Q: What does BEEF-vdW (VASP, free layers: 2, layers: 4) give for oxygen on two atomic layers of scandium supported on the (0001) face of zirconium?
A: The O adatom adsorption energy (1/4 ML) is -6.15 eV and the differential Ead of O (θ from 1/4 to 1/2 ML) is -6.12 eV.

Task: estimate the r2SCAN (VASP, unrelaxed, k points: 10) result for substitutional P on Si site 1 of plane 5, with 4 Si nearest neighbors, in sample 17 of an amorphous Ti0.50Si0.50 contact to Si.
Answer: energy change on segregation from the bulk -0.37 eV and change in electron barrier height (ΔΦB,n) -0.814 eV

Q: What does HSE06 (VASP, on relaxed structures, hybrid on mesh: True) give for the Si⁰–Si²⁺–O pathway for silicon migration (entry 22, Si–Si distance of 2.38 Å and Si–O–Si angle of 139°) in model A of the interface between (001) silicon and SiO2?
A: The defect formation energy E_form, taking the atom in crystalline silicon as the reference is 3.93 eV.

Task: estimate the HSE06 (CP2K, on relaxed structures, auxiliary basis: admm-tz2p, mesh basis: TZV2P) result for B hopping along Si⁰-Si²⁺-O at a Si(001)/SiO2 interface, model B (entry 20: Si-Si 2.36 Å, Si-O-Si 142°).
Answer: defect formation energy E_form, taking the atom in crystalline silicon as the reference 2.79 eV

Q: What does the mean of r2SCAN and BEEF-vdW give for oxygen on a monolayer of Pt on Ru(0001), after 3 L of O2 at 400 K?
A: The adsorption energy E_ads of the final O adatoms is -0.37 eV and the average oxygen chemisorption energy is -0.31 eV.

Q: What does LDA (VASP, on a learned potential's structure) give for a Σ = 7 (123) CSL boundary in molybdenum with its crowded site vacant in a 2-fold cell?
A: The segregation energy per defect is -1.68 eV and the GB energy is 2.583 J/m².

Task: estimate the a tunnelling model on HSE06+SOC result for B in a void of the film (site 2, with 3 Hf and 5 Si as neighbours) at a contact of amorphous Hf0.50Si0.50 on Si, sample 3.
Answer: log10 of the specific contact resistance in Ω cm² -8.21

Q: What does a tunnelling model on HSE06+SOC give for Al for Si in plane 4 (site 1, with 4 Si as neighbours) at a contact of amorphous Co0.50Si0.50 on Si, sample 1?
A: The log10 of the specific contact resistance in Ω cm² is -9.34.